First-principles data

According to r2SCAN, TaCrN2 (P4/mmm) has an electronic DOS in a window of about ±0.2 eV centered on the Fermi energy of 0.408 states/eV per atom, a spin polarisation near the Fermi level of 22.62 % and a largest local spin magnetic moment μ_spin of 3.055 Bohr magnetons.